Calculated properties

m-hafnia, Al substitutional on Hf adjacent to a Sn substitutional on Hf, charge 0, spin 1/2, about C1 symmetry, nucleus: O with 1 Al at 1.93 Å and 2 Hf at 2.02 to 2.04 Å, 2.63 Å from the atom with the most spin by HSE06 (remark: a lower, rearranged state exists) => principal component of A(¹⁷O) with the smallest absolute value 1.53 MHz, intermediate-magnitude principal value of the ¹⁷O hyperfine tensor 1.63 MHz, largest-magnitude principal value of the ¹⁷O hyperfine tensor -13.3 MHz, core-polarization contribution to the ¹⁷O isotropic hyperfine coupling constant 3.87 MHz
amorphous In-Ga-Zn oxide (In:Ga:Zn = 2:3:1), 17 non-hydroxyl O atoms (those within 4 Å of the defect) at an O vacancy holding two H (charge +2; as one H on metal and a hydroxyl; the missing O was bonded to 2 In and 1 Ga; nearest metals Ga at 1.8 Å, In at 2.1 Å, In at 2.5 Å, Ga at 2.9 Å and Zn at 3.1 Å) by r2SCAN (remark: not checked against measurements; a learned potential made the glass; without the cell's charged background, about 0.2 eV higher per unit of positive charge) => mean initial-state O 1s core-level shift (CLS) in binding energy vs. the same atoms without the defect 0.24 eV
amorphous oxide of Ga and Zn in the atomic ratio 1:1, O atom (bonded to 2 Ga and 1 Zn; 3.25 Å from the defect) at an O vacancy (charge 0; the missing O was bonded to 2 Ga and 1 Zn; nearest metals Ga at 1.4 Å, Zn at 1.8 Å, Ga at 2.0 Å, Zn at 3.1 Å and Zn at 3.2 Å) by HSE06 on r2SCAN geometries (remark: such values missed their lab check; a learned potential made the glass) => ¹⁷O quadrupolar coupling constant C_Q -3.41 MHz
half-reaction [TeOF(OH)4]⁻(aq) + 2 H⁺(aq) + 2 e⁻ → [TeOF(OH)2]⁻(aq) + 2 H2O by ωB97M-V/C-PCM//B3LYP-D4 with no outer waters (remark: the same calculation in ωB97M-V/SMD missed its lab check) => E° vs SHE 0.99 V
amorphous SiO2 with 4.1 OH/nm², band of the symmetric C-H stretch of CH3 bonded to O (3 modes per cell) at the reacting site before the step O-H* + O-Hf(OMe)3* → (O)2Hf(OMe)2* + MeOH (earlier: Hf(OMe)4 monomer binds at O-H and loses OMe as MeOH), lateral cell size 1.5 nm² by r2SCAN+rVV10 (remark: one small patch, and a learned potential made the glass) => avg. bond length (stretching bonds) 1.096 Å, bond-parallel Cartesian force constant k∥ between the two bonded atoms 28.9 eV/Å²
wurtzite aluminum nitride (space group #186), S substitutional on N adjacent to a vacancy on the Al sublattice, spin magnetic moments of 2 and 1 μB in charge states 0 and -1, respectively, metastable in charge state -1 by DD-r2SCAN (remark: such values missed their lab check) => Eem for electron capture at q = 0 (vertical, if radiative) 3.18 eV, Franck-Condon photoionization energy for electron release from charge -1 4.86 eV, classical (Franck-Condon) emission energy for radiative hole capture at charge -1 1.79 eV, vertical optical ionization energy, hole to the valence band, initial charge state 0 3.47 eV
amorphous oxide of Ga and Zn in the atomic ratio 5:1, O atom (bonded to 2 Ga and 1 Zn; 3.60 Å from the defect) at interstitial H (charge +1; as a hydroxyl; nearest metals Ga at 2.4 Å, Ga at 2.5 Å, Ga at 2.9 Å, Ga at 3.0 Å and Ga at 3.0 Å) by r2SCAN (remark: not checked against measurements; a learned potential made the glass; without the cell's charged background, about 0.2 eV higher per unit of positive charge; with the core hole its sign may differ) => O 1s binding energy shift without final-state effects, relative to the O average in the defect-free film -0.20 eV, O 1s binding energy shift in the initial-state approximation, relative to the same atom without the defect -0.03 eV
Re5 cluster on Co(0001), most stable flat-lying geometry by RPBE => closest Re···Re contact within the cluster 2.41 Å, closest contact with a surface Co atom 2.43 Å, qB(cluster) 0.01 e, Hirshfeld net spin population N↑ − N↓ of the cluster 0.8 Bohr magnetons, metal–support adhesion energy of the whole cluster, with the free cluster held in its adsorbed shape (positive if bound) 12.89 eV